Calculated properties

Calculations on the Ru_Si^{×} defect in Ru2HgSi in P4/mmm (32 atoms per supercell, pure elements as reference) with DFT-PBEsol yield a formation energy E_f of 3.14 eV.
With DFT-r2SCAN, we obtain for the Sc_Ni^{×} defect in half-Heusler ScNiSb in F-43m (24 atoms per supercell, pure elements as reference) a formation energy E_f of 4.60 eV.
With MACE-MPA-0 (machine-learned potential), we obtain for the v_Zn^{×} defect (site 2 of 2) in CdZn3S2Se2 in Cmm2 (32 atoms per supercell, pure elements as reference) a formation energy E_f of 2.41 eV.
With DFT-PBEsol, we obtain for the v_N^{×} defect (next to 1 Si) in ZnSiN2 in P3m1 (36 atoms per supercell, pure elements as reference) (remark: doubtful: it includes the strain energy of another functional's geometry) a formation energy E_f of 1.95 eV.
Calculations on the W_Mo^{×} defect in W2MoSi6 in C222 (36 atoms per supercell, pure elements as reference) with DFT-PBEsol yield a formation energy E_f of 0.61 eV.
Calculations on the v_Sb^{×} defect (site 2 of 2) in GeSb2Te4 in R3m (28 atoms per supercell, pure elements as reference) with PET-MAD-S 1.6 (machine-learned potential) (remark: doubtful: it includes the strain energy of another functional's geometry) yield a formation energy E_f of 0.52 eV.
With MACE-MPA-0 (machine-learned potential), we obtain for the v_Mo^{×} defect in TiMoS4 in P-6m2 (24 atoms per supercell, pure elements as reference) (remark: doubtful: it includes the strain energy of another functional's geometry) a formation energy E_f of 5.14 eV.
With r²SCAN+SOC, we obtain for the v_Ag^{×} defect in Pt3Ag in Cmmm ((110) biaxial strain ε = +0.5%, 32-atom cell, Pt-rich limit) (remark: doubtful: it includes the strain energy of another functional's geometry) a formation energy E_f of 0.82 eV.
Calculations on the v_B^{×} defect in orthorhombic OsB2 (supercell of 24 atoms, under boron-rich conditions) with LAK (remark: doubtful: it includes the strain energy of another functional's geometry) yield a formation energy E_f of 0.86 eV.
With DFT-r2SCAN, we obtain for the v_O^{×} defect (next to 2 Ti) in Ca2Ti2MnO8 in C2/m (26 atoms per supercell, pure elements as reference) (remark: doubtful: it includes the strain energy of another functional's geometry) a formation energy E_f of 5.71 eV.
Calculations on a neutral Se interstitial in TiSSe in P3m1 (27-atom cell, from the pure elements) with PET-OMat-S (machine-learned potential) (remark: doubtful: it includes the strain energy of another functional's geometry) yield a formation energy E_f of 2.81 eV.
Calculations on a neutral Te interstitial in MgTe in Cmc21 (under +1.5% of biaxial strain in the (10-10) plane, 32-atom cell, Mg-rich) with DFT-PBE yield a formation energy E_f of 2.98 eV.
With PET-OMat-S (machine-learned potential), we obtain for the v_C^{×} defect (site 2 of 2) in SnC in P6_3mc (supercell of 32 atoms, under tin-rich conditions) a formation energy E_f of 1.68 eV.
With DFT-PBEsol, we obtain for a neutral Ge vacancy (site 2 of 3) in SnSi3CGe3 in P3m1 (32-atom cell, from the pure elements) a formation energy E_f of 2.70 eV.
Calculations on the v_O^{×} defect (next to 2 Sc and 1 Ta) in ScTaO4 in I4_1md (36 atoms per supercell, pure elements as reference) with MACE-MPA-0 (machine-learned potential) yield a formation energy E_f of 5.19 eV.
Calculations on the Si_C^{×} defect in Si7C in P-43m (supercell of 32 atoms, under silicon-rich conditions) with PET-OMAD-S (machine-learned potential) yield a formation energy E_f of -0.06 eV.
With DFT-PBEsol, we obtain for a neutral O vacancy (next to 3 Al) in In2ScAlO6 in P-6m2 (40-atom cell, from the pure elements) a formation energy E_f of 5.99 eV.
With DFT-PBEsol, we obtain for the B_i^{×} defect in Nb3In in Pm-3n (supercell of 32 atoms, under indium-rich conditions) a formation energy E_f of 1.25 eV.
Calculations on a neutral Te vacancy (next to 2 Bi and 1 Sb) in a sheet of Bi2Sb2SeTe5 (20-atom cell, from the pure elements) with DFT-PBEsol yield a formation energy E_f of 1.18 eV.
With PBEsol+D3(BJ), we obtain for the v_Zn^{×} defect in Zn2Ga3AlO8 in R-3m (28 atoms per supercell, pure elements as reference) (remark: doubtful: it includes the strain energy of another functional's geometry) a formation energy E_f of 6.89 eV.
Calculations on a neutral Cr-on-Mn antisite in MnCr2O4 in I41md (28-atom cell, from the pure elements) with DFT-PBEsol (remark: doubtful) yield a formation energy E_f of 0.74 eV.
Calculations on the v_La^{×} defect in LaGaO3 in Imma (30 atoms per supercell, pure elements as reference) with DFT-r2SCAN yield a formation energy E_f of 13.67 eV.
Calculations on the v_Ni^{×} defect in MgNiO2 in R-3m (28 atoms per supercell, pure elements as reference) with DFT (LDA) (remark: doubtful: it includes the strain energy of another functional's geometry) yield a formation energy E_f of 1.24 eV.
With DFT-PBE, we obtain for the Se_S^{×} defect in a sheet of GeSSe (48 atoms per supercell, pure elements as reference) a formation energy E_f of 0.04 eV.